DFT results

Compound	Space group	Case	expt.	Functional	Remark	Result
RbSbS2	P-1	P substitutional on S (P_S) (site 3 of 4), 1 out of 16	-	HSE06 hybrid DFT	-	lattice constant a 6.670 Å; lattice constant b 6.695 Å; lattice constant c 12.21 Å; mean distance from the doped site to its nearest neighbour 2.512 Å; change in volume per atom 2.038 %
Au2Zr	-	(100) film, ca. 7 Å thick	-	HSE12s	-	density of states within about 0.2 eV of the Fermi level 0.574 states/eV per atom
CrHfSi	Pnma	vanadium substitutional on Hf, 1 out of 8	-	r2SCAN meta-GGA	-	substitution energy 1.1 eV
Zn5Au2Co	I4/mmm	-	-	r2SCAN+rVV10	-	density of states within about 0.2 eV of the Fermi level 0.352 states/eV per atom
Pb3Zr5Se	P6_3/mcm	P substitutional on Se (P_Se), 1 out of 4	-	r2SCAN+SOC	-	density of states within about 0.4 eV of the Fermi level 0.474 states/eV per atom
HfZr3N	Pm-3m	neutral Hf vacancy, 40-atom cell, from the pure elements	-	r2SCAN meta-GGA	doubtful	formation energy 2.0 eV
Ti2HfZr3GeSi2	Amm2	-	-	PET-MAD-S 1.6 (machine-learned potential)	-	transverse speed of sound in a polycrystal 3.137 km/s; elastic Debye temperature 392.6 K
CuWTa2	P4/mmm	-	-	HSE06 hybrid DFT	-	calculated band gap 0.0 eV
NiPt2Co3Si3	P3m1	-	-	SevenNet-0 (machine-learned potential)	-	formation energy -0.5 eV per atom
orthorhombic gadolinium fluoride	-	(100) slab, t_film = 9.8 Å	GdF3 (Pnma): band gap = 11.0 eV (film)	HSEsol	-	calculated band gap 7.6 eV
AlZnSrBa	R3m	-	-	MACE-MPA-0 (machine-learned potential)	doubtful: it relaxed to a cell whose proportions differ from the given one's by over 8%	lowest optical phonon at the zone centre (negative if imaginary) 68.46 cm⁻¹
AlGa4InP6	C2	Hg substitutional on Ga (Hg_Ga) (site 1 of 4), 1 out of 12	-	r2SCAN meta-GGA	-	lattice constant a 5.530 Å; lattice constant b 16.76 Å; lattice constant c 5.537 Å; mean distance from the doped site to its 4 nearest neighbours 2.509 Å; change in volume per atom 1.130 %
Co4Ru3Ge2Si2	P3m1	Pt substitutional on Ru (Pt_Ru) (7-fold site), 1 out of 9	-	vdW-DF2	-	density of states within about 0.4 eV of the Fermi level 1.024 states/eV per atom; spin polarisation near the Fermi level -13.37 %; largest spin moment on one atom 1.136 μB
ZnCu2La3	P4/mmm	(110) slab, t_film = 10.3 Å	-	r2SCAN+D4+SOC	doubtful: it includes the strain energy of another functional's geometry	surface energy 0.9 J/m²
Mo2CSi	P-6m2	(11-20) slab, t_film = 4.4 Å	-	DFT (PBEsol)	-	density of states within about 0.2 eV of the Fermi level 0.704 states/eV per atom
Al2GaPSb2	Cm	As substitutional on P (As_P), 1 out of 6	-	r2SCAN+SOC	doubtful: it includes the strain energy of another functional's geometry	substitution energy 0.1 eV